DFT results

Within r²SCAN ΔSCF, an In atom (neighbours O at 2.05, 2.11, 2.22, 2.25, 2.27 and 2.61 Å; nearest metal Zn at 3.04 Å; 2.66 Å from the defect) at interstitial H (charge +1; as a hydroxyl; nearest metals Ga at 2.4 Å, In at 2.5 Å, In at 2.7 Å, In at 2.9 Å and In at 3.0 Å) in a-InGaZnO4 (remark: not checked against measurements; a learned potential made the glass; without the cell's charged background, about 0.2 eV higher per unit of positive charge) is found to have an indium 3d core-level binding energy minus its mean value in the film without defects of 0.25 eV.